crystal & space group & theory & remark & result \\
\hline
Ni₁₂ZnSi₃ & P4/mmm, #123 & DFT-r2SCAN & - & DOS at the Fermi level 0.57 per eV per atom \\
Rb₂MnGeBr₆ & Fm3̄m, #225 & r2SCAN+U+rVV10 & - & calculated bandgap energy 2.29 eV \\
Mn₂RhAuN & P4/mmm, #123 & DFT-r2SCAN & - & max. atomic-sphere spin moment m_s 3.34 Bohr magnetons; ΔE (lowest non-altermagnetic order minus lowest altermagnetic order) -118 meV per magnetic atom \\
Ni₄PtIn & F4̄3m, #216 & DFT-r2SCAN & - & logarithmic volume derivative of the magnetic moment 1.56; hydrostatic bulk modulus 196 GPa \\
BaMgAlGe₂ & I4̄m2, #119 & DFT-r2SCAN & - & ε′(633 nm) 12; imaginary part of the relative permittivity at 633 nm 16 \\
Ba₃Sr₃In₂Ga & P6̄2m, #189 & DFT-r2SCAN & - & shear modulus 8.1 GPa; elastic modulus 21.3 GPa; lateral contraction ratio ν 0.32; density ρ 4.28 g/cm³; hydrostatic bulk modulus 19.2 GPa; universal anisotropy factor A_U 0.90 \\
Ca3La2Rh2 & C2/m & DFT-r2SCAN & - & elastic stiffness C44 17.8 GPa; elastic stiffness C55 14.9 GPa; elastic stiffness C66 17.4 GPa; elastic stiffness C15 -2.5 GPa; elastic stiffness C25 -2.7 GPa; elastic stiffness C35 -0.7 GPa \\
BaRh₄Bi₁₂ & Im3̄, #204 & r2SCAN+rVV10 & metallic, and in good metals electrons carry most of the heat & K/G 2.18; longitudinal sound velocity v_L 3.44 km s⁻¹; speed of sound (transverse waves) 1.84 km s⁻¹; Debye velocity 2.05 km s⁻¹; Debye temperature T_D 203 K; theoretical minimum κ_L 0.44 W/(m K) \\